First-principles data

Formula, System, Functional, Remark, Bader charge of O (ground state) [e], "Bader charge of O (with the core hole, counting its charge) [e]", Range of the initial-state O 1s shifts over the like atoms (highest less lowest) [eV]
am-SiO2 with a surface OH concentration of 4.1 per nm², "surface O atom (bonded to Si, and to Hf of the adsorbate; 0.2 Å below the adsorbate-free surface's top heavy atom; one of 3 alike) beside the adsorbed product of the step O-H* + (O)2Hf(NEtMe)2* → (O)3Hf(NEtMe)* + HNEtMe (earlier: Hf(NEtMe)4 binds at O-H and loses NEtMe as HNEtMe, then the grafted group loses NEtMe as HNEtMe to another O-H), areal coverage of 0.69 per square nanometer", r2SCAN on r2SCAN+rVV10 geometries, "one small patch, and a learned potential made the glass; the surface is metastable, as it has a lower form; the product may have lower forms", -1.49, -0.85, 0.21